Nb(110) [Im3̄m]/SnNb₂O₆(001) [C2/c] junction / r2SCAN+rVV10 (remark: this method failed a lab check: work of separation) / work of separation (WoS): 2.43 J/m^2
Fm-3m PbS(100) on Pm-3m BaZrO3(100), fit 3 / r2SCAN+rVV10 with HSE06 band edges / barrier height for holes going from PbS to BaZrO₃: 2.49 eV / barrier height for electrons going from BaZrO₃ to PbS: -1.75 eV
GaSb–In₀.₆₂₅Al₀.₃₇₅As₀.₉₃₇₅Sb₀.₀₆₂₅ heterointerface grown on GaSb(001) / HSE06 with spin–orbit coupling / barrier height for electrons going from GaSb to In₀.₆₂₅Al₀.₃₇₅As₀.₉₃₇₅Sb₀.₀₆₂₅: -0.459 eV / barrier height for holes going from GaSb to In₀.₆₂₅Al₀.₃₇₅As₀.₉₃₇₅Sb₀.₀₆₂₅: 0.611 eV / calculated band gap Eg of GaSb: 0.589 eV / calculated band gap Eg of In₀.₆₂₅Al₀.₃₇₅As₀.₉₃₇₅Sb₀.₀₆₂₅: 0.742 eV
CdSTe (Te fraction 0.9375)–CdSeTe (Te fraction 0.5625) heterointerface grown on CdTe(001) / HSE06 with spin–orbit coupling / barrier height for electrons going from CdS₀.₀₆₂₅Te₀.₉₃₇₅ to CdSe₀.₄₃₇₅Te₀.₅₆₂₅: -0.238 eV / barrier height for holes going from CdS₀.₀₆₂₅Te₀.₉₃₇₅ to CdSe₀.₄₃₇₅Te₀.₅₆₂₅: 0.125 eV / calculated band gap Eg of CdS₀.₀₆₂₅Te₀.₉₃₇₅: 1.17 eV / calculated band gap Eg of CdSe₀.₄₃₇₅Te₀.₅₆₂₅: 1.06 eV
ZnTe(110) [F4̄3m]/BaCl₂(100) [Pnma] junction / r2SCAN+rVV10 / work of separation (WoS): 0.419 J/m^2 / closest atomic contact across the interface: 2.44 Å / interface dipole potential step ΔV: 0.602 eV
ZrC(100) [Fm3̄m]/Li₃Sb(111) [Fm3̄m] junction / r2SCAN+rVV10 / closest atomic contact across the interface: 2.06 Å / interface dipole potential step ΔV: 0.942 eV
Ti₃AlN(100) [Pm3̄m]/RuAl(100) [Pm3̄m] junction / r2SCAN+rVV10 / work of separation (WoS): 7.48 J/m^2 / closest atomic contact across the interface: 2.50 Å / contact potential difference Φ(Ti₃AlN) − Φ(RuAl): -0.630 eV
I4/mmm In(110) on P4/mcc TaTe4(100) / r2SCAN+rVV10 / work of separation (WoS): 0.700 J/m^2 / closest atomic contact across the interface: 2.96 Å / contact potential difference Φ(In) − Φ(TaTe₄): -0.755 eV
ScB₂(0001) [P6/mmm]/InP(111)A [F4̄3m] junction, coincidence cell 2 / r2SCAN+rVV10 / closest atomic contact across the interface: 2.48 Å / interface dipole potential step ΔV: -0.103 eV
Hf₃Si–a-HfO₂ interface / r2SCAN with HSE06 band edges (remark: a learned potential made the glass; doubtful) / hole injection barrier: 4.37 eV
Ca₂Pt₃O₈(0001) [R3̄m]/MgCl₂(0001) [P3̄m1] stack / r2SCAN+rVV10 with HSE06 band edges / barrier height for holes going from Ca₂Pt₃O₈ to MgCl₂: 4.49 eV / barrier height for electrons going from MgCl₂ to Ca₂Pt₃O₈: 0.453 eV
ScAl₃(110) [Pm3̄m]/Ca₃PN(110) [Pm3̄m] junction / r2SCAN+rVV10 (remark: this method failed a lab check: work of separation) / work of separation (WoS): 1.56 J/m^2
KNb₀.₇₅Sb₀.₂₅O₃–BiScO₃ heterointerface grown on BaTiO₃(001) / a dielectric-dependent hybrid with spin–orbit coupling (remark: this method failed a lab check: barrier for electrons) / barrier height for electrons going from KNb₀.₇₅Sb₀.₂₅O₃ to BiScO₃: 0.951 eV
strontium zincate (space group P3₁21) / DFT (r2SCAN) / bulk modulus B0: 102 GPa
Sr₂In₂O₅(100) [Ima2]/InGaP₂(100) [P4̄m2] [zincblende (110)] stack / r2SCAN+rVV10 with HSE06 band edges / barrier height for holes going from Sr₂In₂O₅ to InGaP₂: -0.851 eV / barrier height for electrons going from InGaP₂ to Sr₂In₂O₅: -0.333 eV
HfTi₄N₄ (space group I4/m) / DFT (r2SCAN) / heat of formation: -1.8 eV per atom
ZrSiS(001) [P4/nmm]/Cu(110) [Fm3̄m] junction, coincidence cell 3 / r2SCAN+rVV10 / work of separation (WoS): 1.56 J/m^2 / closest atomic contact across the interface: 2.18 Å / contact potential difference Φ(ZrSiS) − Φ(Cu): 0.295 eV
ScOBr/PdSe₂ bilayer / r2SCAN+rVV10 with HSE06 band edges / barrier height for electrons going from PdSe₂ to ScOBr: 0.414 eV
Fe₃Si(111) [Fm3̄m]/NaYS₂(0001) [R3̄m] junction, coincidence cell 2 / r2SCAN+rVV10 / closest atomic contact across the interface: 2.45 Å / interface dipole potential step ΔV: 2.89 eV
YOF(0001) [R3̄m]/Pd₃P₂S₈(0001) [P3̄m1] stack / r2SCAN+rVV10 with HSE06 band edges / barrier height for holes going from YOF to Pd₃P₂S₈: -0.233 eV / barrier height for electrons going from Pd₃P₂S₈ to YOF: 3.90 eV
Na(100) [Im3̄m]/In(001) [I4/mmm] junction, coincidence cell 3 / r2SCAN+rVV10 / work of separation (WoS): 0.868 J/m^2 / closest atomic contact across the interface: 3.05 Å / contact potential difference Φ(Na) − Φ(In): -1.42 eV
MoSe₂(0001) [P6₃/mmc]/SnS₂(0001) [P3̄m1] stack / r2SCAN+rVV10 with HSE06 band edges / barrier height for holes going from MoSe₂ to SnS₂: 2.03 eV / barrier height for electrons going from SnS₂ to MoSe₂: 1.15 eV
CoAl(110) [Pm3̄m]/Al₂O₃(100) [C2/m] junction / r2SCAN+rVV10 / closest atomic contact across the interface: 2.11 Å / interface dipole potential step ΔV: 0.945 eV
BaZnO₂(011̄2) [P3₁21]/PdSe₂(001) [Pbca] stack / r2SCAN+rVV10 with HSE06 band edges / barrier height for holes going from BaZnO₂ to PdSe₂: -1.99 eV
R-3m Bi2Te2Se(0001) on Fm-3m Na2Se(111) / r2SCAN+rVV10 with HSE06 band edges / barrier height for holes going from Bi₂Te₂Se to Na₂Se: -0.256 eV / barrier height for electrons going from Na₂Se to Bi₂Te₂Se: -2.91 eV
P63/mmc MoSe2(0001) on R-3m Bi2GeTe4(0001) / r2SCAN+rVV10 with HSE06 band edges / barrier height for holes going from MoSe₂ to Bi₂GeTe₄: -0.129 eV / barrier height for electrons going from Bi₂GeTe₄ to MoSe₂: 0.929 eV
Al(100) [Fm3̄m] on Ba₂ZrO₄(001) [I4/mmm] / r2SCAN+rVV10 with HSE06 band edges (remark: this method failed a lab check: a barrier's change between two metals on one substrate) / electron injection barrier: 1.20 eV / hole injection barrier: 3.41 eV
CdTe(110) [F4̄3m]/SnSe₂(0001) [P3̄m1] junction / r2SCAN+rVV10 / work of separation (WoS): 0.189 J/m^2 / closest atomic contact across the interface: 3.54 Å / interface dipole potential step ΔV: -0.147 eV
TlAgTe(100) [Pnma]/C(100) [Fd3̄m] stack / r2SCAN+rVV10 with HSE06 band edges / barrier height for holes going from TlAgTe to C: 0.922 eV / barrier height for electrons going from C to TlAgTe: -3.50 eV
PbZr₀.₂₅Ti₀.₇₅O₃–SrZr₀.₂₅Ti₀.₇₅O₃ heterointerface grown on PbZr₀.₂₅Ti₀.₇₅O₃(001) / a dielectric-dependent hybrid with spin–orbit coupling (remark: this method failed a lab check: barrier for electrons) / barrier height for electrons going from PbZr₀.₂₅Ti₀.₇₅O₃ to SrZr₀.₂₅Ti₀.₇₅O₃: 0.172 eV
ZrNBr/MoSi₂N₄ bilayer / r2SCAN+rVV10 with HSE06 band edges / barrier height for electrons going from MoSi₂N₄ to ZrNBr: -0.869 eV
Li(110) [Im3̄m]/Co₂FeSi(110) [Fm3̄m] junction, coincidence cell 4 / r2SCAN+rVV10 / work of separation (WoS): 2.17 J/m^2 / closest atomic contact across the interface: 2.46 Å / contact potential difference Φ(Li) − Φ(Co₂FeSi): -1.53 eV